Hf(HCl)Cp2(NH)Cl adsorbed on Hf/N-terminated HfN(100); rev-vdW-DF2 (remark: an adsorbate's ring lies on the surface, and has nearly left its metal); shortest bond from adsorbate Hf to surface N: 2.19 Å; shortest bond from adsorbate Hf to surface Hf: 3.03 Å; shortest bond from adsorbate C to surface Hf: 2.37 Å; shortest bond from adsorbate Cl to surface Hf: 2.66 Å; shortest bond from adsorbate N to surface Hf: 2.08 Å; longest C-C bond length within the adsorbate: 1.49 Å